Computed values

1. 4H-silicon carbide (space group P63mc, hexagonal), C-on-Si antisite defect (CSi), 4H polytype, charge 0, on the Si site with 4 C at 1.88 to 1.89 Å: DFT (r2SCAN) (remark: such values missed their lab check; the frozen core may make Si's shifts 10 to 20% too large) Si 2p ΔBE (initial state, defective minus perfect crystal, 11-atom average at 3.0 Å from the defect center) 0.01 eV, initial-state ΔBE(Si 2p) vs. defect-free crystal (single atom at r = 5.1 Å from defect center) -0.06 eV
2. InGaZnO4 (amorphous, quench rate = 270 K/ps), Ga atom (neighbours O at 1.83, 1.84, 1.85 and 1.87 Å; nearest metal Zn at 3.01 Å; 2.47 Å from the defect) at interstitial H (charge +1; as a hydroxyl; nearest metals Ga at 2.5 Å, In at 2.7 Å, Zn at 3.0 Å, In at 3.2 Å and Ga at 3.6 Å): DFT (r2SCAN) (remark: such values missed their lab check; a learned potential made the glass) ⁷¹Ga C_Q -11.8 MHz, EFG tensor asymmetry 0.47
3. bare Mo(110), reaction MoOCl4 → MoOCl3* + Cl* at a full inhibitor layer of aniline (bound by aniline → C6H6N* + ½ H2; 2.6 per nm²), 1.54 nm² cell: r2SCAN+rVV10 (remark: not checked against measurements; the inhibitors move aside, over an unknown barrier; the top may be a constrained point on the way into the layer) ΔETS (vs. separated reactants) -0.69 eV
4. amorphous SiO2 with 4.1 OH per nm², band of the rock of SiH2 bonded to I and O (mixed with the skeletal bend at SiH2 bonded to I and O; twist of SiH2 bonded to I and O; one mode per cell) at the reacting site after the step O-H* + SiH2I2 → O-SiH2I* + HI, 1.5 nm² cell: rev-vdW-DF2 (remark: such values missed their lab check in r2SCAN+rVV10; one small patch, and a learned potential made the glass; the product may have lower forms) harm. freq. 545 cm^-1